compound & symmetry & system & functional & distance from Re to C (the 4 nearest C) [Å] & stretching force constant between Re and C (the 4 nearest C) [eV/Å²] \\
\hline
4H-SiC & P6$_{3}$mc, No. 186 & silicon-site rhenium, 4H polytype, hexagonal silicon site, q = +1, 2 unpaired spins & r2SCAN meta-GGA & 1.99 & 15.1 \\